With GFN1-xTB (tight binding), we obtain for B5N4P in R3m a volume of 7.0 Å³ per atom. Calculations on TiO2 (titanium dioxide) in Fm-3m (on the lattice of ZrO2) with DFT (PBE) yield an electron effective mass of 0.92 electron masses. In experiments on unstrained TiO2 (anatase, I41/amd), the electron mass is 1 m_e (approximate). With SevenNet-0 (machine-learned potential), we obtain for rock-salt tin(II) telluride in Fm-3m a bulk modulus of 46 GPa. In the lab, SnTe (Fm-3m) shows a bulk modulus of 43.3 GPa (cubic, single crystal, 250 K, from single-crystal elastic constants). Calculations on CuAu-ordered GaAlN2 in P-4m2 (+3% biaxial strain in the (110) plane, other dimensions held) with hybrid DFT (HSE06) yield a calculated band gap of 3.61 eV. With DFT (PBE), we obtain for LiAg in P3m1 a lattice constant a of 2.932 Å, a lattice constant c of 9.446 Å, a density of 5.424 g/cm³, a mean distance to the nearest neighbour of 2.772 Å, a shortest distance from Ag to its first shell of neighbours of 2.771 Å and a longest distance from Ag to its first shell of neighbours of 2.993 Å. As measured, LiAg (CsCl type, Pm-3m) has a density of 5.99 g/cm³. With DFT (PBE), we obtain for GaAlNAs in P-6m2 a density of 4.436 g/cm³, a mean distance to the nearest neighbour of 2.292 Å, a lattice constant a of 3.969 Å, a lattice constant c of 5.094 Å and a mean distance from the As site to its 5 nearest neighbours of 2.394 Å. Calculations on CsCl-type LiPb with DFT (PBEsol) yield a density of 8.230 g/cm³ and a mean distance to the nearest neighbour of 3.039 Å. Calculations on Na2CaSe2 in Ibam with DFT (PBEsol) yield a volume of 29.6 Å³ per atom. Calculations on Zn2SeTe in P3m1 with DFT (LDA) (remark: without LO-TO splitting) yield a highest zone-center phonon of 228 cm⁻¹. Calculations on Al3Pd2 in P-3m1 (on the lattice of Al3Ni2) with DFT (PBEsol) yield a density of states within about 0.2 eV of the Fermi level of 0.209 states/eV per atom. With BLYP, we obtain for Pb2TiSnO6 in Fm-3m (-1% uniaxial strain along [110]) a calculated band gap of 2.19 eV. With DFT (PBEsol), we obtain for CoSbS (cobalt antimony sulfide) in P2_13 (-0.8% biaxial strain in the (001) plane) an electron effective mass of 5.03 electron masses.